First-principles data

According to GGA-PBEsol, PbBi3Fe3TiO12 (P1) (remark: not the ground state) has a largest single-site spin moment (m_max) of 3.669 μ_B. According to r2SCAN+D3(BJ)-ATM, the (100) surface of Cs2IrClBr5 (I4mm) (11.0 Å film) has a largest single-site spin moment (m_max) of 0.637 μ_B. At the r²SCAN level, Cu2Ge3O8 (C2/m) (remark: not the ground state) shows a largest single-site spin moment (m_max) of 0.706 μ_B. At the DFT-LDA level, the (10-10) surface of CrLiRb2I6 (P-3m1) (13.6 Å slab) shows a largest single-site spin moment (m_max) of 2.944 μ_B. At the GGA-PBEsol level, the (11-20) surface of NiCsBr3 (P63/mmc) (7.4 Å slab) shows a largest single-site spin moment (m_max) of 1.370 μ_B. At the HISS level, PdCo3 (P63/mmc) (remark: doubtful: the cells may be in different spin or electronic states, so their differences needn't come from the stated change) shows a largest single-site spin moment (m_max) of 2.093 μ_B. According to AK13, NiCoY2O6 (R-3) has a largest single-site spin moment (m_max) of 1.483 μ_B. According to GGA-PBEsol, a Mo-for-Nb substitution in NbLaNaKO5 (P4/nmm) (site fraction 1/4) (remark: doubtful: differences from other cells or methods may come from unequal k-meshes, smearings or other settings) has a largest single-site spin moment (m_max) of 0.477 μ_B. According to DFT-LDA, CrAs2 (Pnn2) has a largest single-site spin moment (m_max) of 2.493 μ_B. At the HSE level, the (110) surface of AlRuCrHf (F-43m) (19.8 Å slab) (remark: doubtful) shows a largest single-site spin moment (m_max) of 3.712 μ_B. At the r2SCAN+rVV10 level, RbTiSe2 (C2/c) shows a largest single-site spin moment (m_max) of 0.855 μ_B. At the AK13 level, BaAgCrTe3 (P21/m) shows a largest single-site spin moment (m_max) of 3.600 μ_B.